- gaseous Ga(NEtMe)3, name: tris(ethylmethylamido)gallium: PBE0-D3(BJ)//ωB97X-D3(BJ) (remark: not checked against measurements) adiabatic ionisation energy 6.97 eV, electron affinity (adiabatic) 0.15 eV, VDE of the anion 1.15 eV
- the first transition state in the aqueous cleavage of the Si-N bond of Si(OH)2F-NHSiH3 (a cluster model of silicon nitride) by HF2⁻, 3 further explicit waters, etchant at 1 mol/L, associative path; at this point: Si-F forms and H transfer: ωB97M-V/SMD//B3LYP-D4 Wiberg index of the scissile Si–N bond to the leaving group 0.79, intrinsic atomic orbital (IAO) charge on the Si center 1.92 e, IAO partial charge of the leaving nitrogen atom -1.20 e, WBI of the forming Si–F bond 0.14
- Ga2O3 with an amorphous structure, O atom (bonded to 3 Ga; 3.48 Å from the defect) at an O vacancy holding one H (charge -1; as H on metal; the missing O was bonded to 3 Ga; nearest metals Ga at 1.3 Å, Ga at 1.8 Å, Ga at 2.5 Å, Ga at 3.0 Å and Ga at 3.1 Å): HSE06 on r2SCAN geometries (remark: such values missed their lab check; a learned potential made the glass; metals trap two of the electrons, and in HSE06 such forms are almost never as stable as charge +1) C_Q(¹⁷O) 6.24 MHz
- gaseous SiH2ClI⁺, doublet, cation of: chloroiodosilane: ωB97X-D3(BJ) Cl Hirshfeld spin population 0.10, I Hirshfeld spin population 0.89
- TS of the protolysis TiCl4(g) + HI(g) → TiCl3I(g) + HCl(g), reaction path with spin multiplicity 1: ωB97X-D3(BJ) length of the developing hydrogen–chlorine bond 1.58 Å, Mayer bond order (MBO) of the H–Cl bond being formed 0.41
- Hf1 O4 Zr1 (space group P21), Cu interstitial (Cu_i), atomically ordered alloy: HSE06 (remark: a lower state may be missing; the carriers may be the host's own; a further charge may be stable; this method missed its lab check) most positive stable charge state 3 e, lowest stable charge state -1 e
- substitutional Al impurity at a lattice site 3.7 Å beneath the (100) surface of Rh: RPBE on rescaled rev-vdW-DF2 geometries (remark: the same calculation in rev-vdW-DF2 missed its lab check on pure metals) formation energy of substitutional Al on the Rh site (referenced to the elemental solids) -1.69 eV
- 4-atom Cu nucleus on a substrate-free MoS2 monolayer with one S vacancy for every 16 top S sites, minimum-energy configuration found, non-reacted with the surface: rev-vdW-DF2 (remark: the same calculation in r2SCAN+rVV10 missed its lab check) E_form per atom (vs. bulk metal) 0.95 eV, binding energy per atom relative to free atoms (positive = bound) 2.65 eV
- Ru (space group Fm-3m), substitutional Al on the Ru site at the (111) intrinsic stacking fault, bulk site taken as the zero of energy: r2SCAN (VASP) (remark: not checked against measurements; the reference site may not be converged) site energy ΔE in a hexagonal (ABA) stacking environment, 1.1 Å from the central plane of the planar defect 0.300 eV, segregation energy in a cubic-stacked layer 3.2 Å from the fault centre 0.077 eV, segregation energy in a cubic-stacked layer 5.4 Å from the fault centre -0.081 eV, segregation energy in a cubic-stacked layer 9.8 Å from the fault centre -0.034 eV
- InAl7N8 (space group Cm), Sb on Al's site, an ordered alloy, on the 2a site with 4 N neighbours at a mean 1.91 Å: DD-RSH-CAM (remark: a charge may not be stable) lowest stable charge state -2 e
- reaction Al(acac)I* → Al(acac)* + I* on Al-terminated θ-CuAl2(001), acac: acetylacetonate: r2SCAN+rVV10//rev-vdW-DF2 (remark: this method puts whole depositions too far uphill; the surface itself rearranges) reaction energy with each species adsorbed separately 0.63 eV
- dissociation of an isolated NbS2 molecule into NbS and S⁻ upon capture of a free electron: B2GP-PLYP-D3(BJ)//ωB97X-D3(BJ) (remark: not checked against measurements) thermodynamic energy threshold E_thr at 0 K 3.20 eV